crystal & space group & functional & remark & energy of mixing from AgBr and KBr in the Fm-3m structure [meV/atom] \\
\hline
cubic KAg$_{3}$Br$_{4}$ & Pm-3m & PBE & doubtful: the cell and its end members may not have kept one structure & 63.08 \\
cubic K$_{3}$AgBr$_{4}$ & Pm-3m & PBE & doubtful: the cell and its end members may not have kept one structure & 58.02 \\